DFT results

compound & symmetry & method & result \\
\hline
Ir$_2$ScSi$_2$ & I4/mmm & DFT-r2SCAN & electrons per atom (filled shells, Sc 3d) 1.8; band centre from the Fermi level (filled shells, Sc 3d) -2.46 eV; electrons per atom (filled shells, Ir 5d) 8.1; band centre from the Fermi level (filled shells, Ir 5d) -3.91 eV; electrons per atom (filled shells, Si 3p) 2.9; band centre from the Fermi level (filled shells, Si 3p) -4.84 eV \\
CsU2(PO4)3 & P21/c & r2SCAN+U & electrons per atom (filled shells, P 3p) 1.0; band centre from the valence band top (filled shells, P 3p) -6.72 eV; electrons per atom (filled shells, O 2p) 4.9; band centre from the valence band top (filled shells, O 2p) -4.40 eV \\
Cu$_3$Mg$_5$ & P4/mmm & DFT-r2SCAN & electrons per atom (filled shells, Cu 3d) 9.9; band centre from the Fermi level (filled shells, Cu 3d) -3.26 eV \\
GaAg$_3$La$_4$ & P4/mmm & DFT-r2SCAN & electrons per atom (filled shells, Ga 4s) 1.2; band centre from the Fermi level (filled shells, Ga 4s) -5.96 eV; electrons per atom (filled shells, Ga 4p) 2.0; band centre from the Fermi level (filled shells, Ga 4p) -1.43 eV \\
La2Ni2Rh & Immm & DFT-r2SCAN & electrons per atom (filled shells, Rh 4d) 8.3; band centre from the Fermi level (filled shells, Rh 4d) -2.46 eV \\
C$_{13}$H$_{20}$O$_7$ & P2$_1$ & r2SCAN+rVV10 & electrons per atom (filled shells, C 2p) 2.7; band centre from the valence band top (filled shells, C 2p) -4.78 eV; electrons per atom (filled shells, H 1s) 0.7; band centre from the valence band top (filled shells, H 1s) -5.04 eV; electrons per atom (filled shells, O 2p) 4.5; band centre from the valence band top (filled shells, O 2p) -3.27 eV \\
C5H6N2O2S & P-1 & r2SCAN+rVV10 & electrons per atom (filled shells, N 2p) 3.9; band centre from the valence band top (filled shells, N 2p) -3.71 eV; electrons per atom (filled shells, S 3p) 1.6; band centre from the valence band top (filled shells, S 3p) -6.84 eV \\
Au$_3$LaSr$_2$ & Cmmm & DFT-r2SCAN & electrons per atom (filled shells, La 5d) 2.5; band centre from the Fermi level (filled shells, La 5d) -2.44 eV; electrons per atom (filled shells, La 4f) 0.2; band centre from the Fermi level (filled shells, La 4f) -2.47 eV; electrons per atom (filled shells, Au 5d) 9.7; band centre from the Fermi level (filled shells, Au 5d) -4.72 eV \\
C$_{17}$H$_{17}$ClN$_2$O$_3$ & P$\bar{1}$ & r2SCAN+rVV10 & electrons per atom (filled shells, C 2p) 2.7; band centre from the valence band top (filled shells, C 2p) -5.16 eV; electrons per atom (filled shells, H 1s) 0.7; band centre from the valence band top (filled shells, H 1s) -5.70 eV; electrons per atom (filled shells, O 2p) 4.3; band centre from the valence band top (filled shells, O 2p) -5.01 eV \\
orthorhombic benzene (C$_6$H$_6$) & - & r2SCAN+rVV10 & electrons per atom (filled shells, C 2p) 3.2; band centre from the valence band top (filled shells, C 2p) -4.22 eV; electrons per atom (filled shells, H 1s) 0.7; band centre from the valence band top (filled shells, H 1s) -4.97 eV \\
Ca4Au5Zn2 & P2/m & DFT-r2SCAN & electrons per atom (filled shells, Au 5d) 9.8; band centre from the Fermi level (filled shells, Au 5d) -4.79 eV; electrons per atom (filled shells, Zn 3d) 10; band centre from the Fermi level (filled shells, Zn 3d) -7.70 eV \\
Dy$_4$Po$_3$S$_4$ & C2/m & r2SCAN+rVV10 & electrons per atom (filled shells, Dy 5d) 1.9; electrons per atom (filled shells, Po 6p) 4.3; band centre from the valence band top (filled shells, Po 6p) -1.90 eV; electrons per atom (filled shells, S 3p) 4.7; band centre from the valence band top (filled shells, S 3p) -2.78 eV \\
Nb$_4$Ta$_2$Ba$_7$O$_{21}$ & R$\bar{3}$m & DFT-r2SCAN & electrons per atom (filled shells, O 2p) 5.0; band centre from the Fermi level (filled shells, O 2p) -5.10 eV \\
IrNiCa$_2$N$_2$ & Pmmm & DFT-r2SCAN & electrons per atom (filled shells, Ni 3d) 8.7; band centre from the Fermi level (filled shells, Ni 3d) -2.15 eV; electrons per atom (filled shells, Ir 5d) 7.7; band centre from the Fermi level (filled shells, Ir 5d) -2.73 eV; electrons per atom (filled shells, N 2p) 4.4; band centre from the Fermi level (filled shells, N 2p) -4.67 eV \\
Sr4InGe3 & Pmm2 & DFT-r2SCAN & electrons per atom (filled shells, Ge 4p) 3.6; band centre from the Fermi level (filled shells, Ge 4p) -1.96 eV \\
RhLa$_2$B$_{10}$ & Pbam & DFT-r2SCAN & electrons per atom (filled shells, B 2p) 2.4; band centre from the Fermi level (filled shells, B 2p) -4.85 eV \\
SnY$_3$N & Pm$\bar{3}$m & DFT-r2SCAN & electrons per atom (filled shells, Y 4d) 2.0; band centre from the Fermi level (filled shells, Y 4d) -2.61 eV; electrons per atom (filled shells, Sn 5s) 1.3; band centre from the Fermi level (filled shells, Sn 5s) -8.16 eV; electrons per atom (filled shells, Sn 5p) 3.1; band centre from the Fermi level (filled shells, Sn 5p) -2.82 eV \\
Nb$_3$N & Pnma & DFT-r2SCAN & electrons per atom (filled shells, Nb 4d) 4.0; band centre from the Fermi level (filled shells, Nb 4d) -2.21 eV; electrons per atom (filled shells, N 2p) 4.0; band centre from the Fermi level (filled shells, N 2p) -5.91 eV \\
LaNiAu & C2/m & DFT-r2SCAN & electrons per atom (filled shells, La 5d) 2.2; band centre from the Fermi level (filled shells, La 5d) -2.58 eV; electrons per atom (filled shells, La 4f) 0.2; band centre from the Fermi level (filled shells, La 4f) -2.15 eV; electrons per atom (filled shells, Ni 3d) 8.9; band centre from the Fermi level (filled shells, Ni 3d) -1.77 eV \\
SrPt3In2 & P6/mmm & DFT-r2SCAN & electrons per atom (filled shells, Pt 5d) 9.1; band centre from the Fermi level (filled shells, Pt 5d) -3.16 eV; electrons per atom (filled shells, In 5s) 1.2; band centre from the Fermi level (filled shells, In 5s) -6.40 eV; electrons per atom (filled shells, In 5p) 2.3; band centre from the Fermi level (filled shells, In 5p) -3.60 eV \\
beta-KSiH$_3$ & - & DFT-r2SCAN & electrons per atom (filled shells, K 3p) 6.0; band centre from the valence band top (filled shells, K 3p) -13.88 eV; electrons per atom (filled shells, Si 3p) 2.9; band centre from the valence band top (filled shells, Si 3p) -2.58 eV; electrons per atom (filled shells, H 1s) 1.2; band centre from the valence band top (filled shells, H 1s) -4.65 eV \\
ScHBrCl & P6$_3$mc & r2SCAN+rVV10 & electrons per atom (filled shells, Sc 3d) 1.7; electrons per atom (filled shells, H 1s) 1.2; band centre from the valence band top (filled shells, H 1s) -3.06 eV; electrons per atom (filled shells, Br 4p) 5.3; band centre from the valence band top (filled shells, Br 4p) -2.36 eV; electrons per atom (filled shells, Cl 3p) 5.4 \\
BiIn$_2$Ag$_9$ & P4/mmm & DFT-r2SCAN & electrons per atom (filled shells, Bi 6s) 1.9; band centre from the Fermi level (filled shells, Bi 6s) -11.11 eV; electrons per atom (filled shells, Bi 6p) 3.7; band centre from the Fermi level (filled shells, Bi 6p) -3.33 eV \\
Au2InAl2 & P63/mmc & DFT-r2SCAN & electrons per atom (filled shells, Al 3p) 2.1; band centre from the Fermi level (filled shells, Al 3p) -3.93 eV \\
C$_{11}$H$_{16}$O$_5$ & P$\bar{1}$ & r2SCAN+rVV10 & electrons per atom (filled shells, C 2p) 2.7; band centre from the valence band top (filled shells, C 2p) -4.88 eV; electrons per atom (filled shells, H 1s) 0.7; band centre from the valence band top (filled shells, H 1s) -5.16 eV; electrons per atom (filled shells, O 2p) 4.6; band centre from the valence band top (filled shells, O 2p) -4.24 eV \\
NiF$_3$ & C2 & r2SCAN+U & electrons per atom (filled shells, Ni 3d) 7.8; band centre from the valence band top (filled shells, Ni 3d) -3.59 eV; electrons per atom (filled shells, F 2p) 5.6; band centre from the valence band top (filled shells, F 2p) -2.71 eV \\
PtNi$_6$Sb & Fm$\bar{3}$m & DFT-r2SCAN & electrons per atom (filled shells, Sb 5p) 3.6; band centre from the Fermi level (filled shells, Sb 5p) -5.61 eV \\
CaMnSe$_2$O$_8$ & R$\bar{3}$ & r2SCAN+U & electrons per atom (filled shells, Mn 3d) 5.1; band centre from the valence band top (filled shells, Mn 3d) -1.96 eV; electrons per atom (filled shells, Se 4p) 1.4; band centre from the valence band top (filled shells, Se 4p) -6.58 eV; electrons per atom (filled shells, O 2p) 4.9; band centre from the valence band top (filled shells, O 2p) -3.50 eV \\
GaV$_4$AsN$_2$ & P$\bar{6}$m2 & DFT-r2SCAN & electrons per atom (filled shells, As 4s) 1.6; band centre from the Fermi level (filled shells, As 4s) -12.16 eV; electrons per atom (filled shells, As 4p) 3.5; band centre from the Fermi level (filled shells, As 4p) -4.36 eV; electrons per atom (filled shells, N 2p) 4.1; band centre from the Fermi level (filled shells, N 2p) -6.33 eV \\
Zn$_4$AuPt$_3$La$_2$ & P$\bar{4}$m2 & DFT-r2SCAN & electrons per atom (filled shells, Au 5d) 9.7; band centre from the Fermi level (filled shells, Au 5d) -5.05 eV; electrons per atom (filled shells, Zn 3d) 10; band centre from the Fermi level (filled shells, Zn 3d) -7.44 eV \\
PdTe$_2$ & C2/m & r2SCAN+rVV10 & electrons per atom (filled shells, Pd 4d) 9.2; band centre from the Fermi level (filled shells, Pd 4d) -3.75 eV; electrons per atom (filled shells, Te 5s) 1.9; band centre from the Fermi level (filled shells, Te 5s) -11.87 eV; electrons per atom (filled shells, Te 5p) 4.1; band centre from the Fermi level (filled shells, Te 5p) -3.70 eV \\
RhO$_5$P & C2/c & DFT-r2SCAN & electrons per atom (filled shells, Rh 4d) 6.7; band centre from the Fermi level (filled shells, Rh 4d) -4.06 eV; electrons per atom (filled shells, P 3p) 1.0; band centre from the Fermi level (filled shells, P 3p) -5.69 eV; electrons per atom (filled shells, O 2p) 4.8; band centre from the Fermi level (filled shells, O 2p) -3.60 eV \\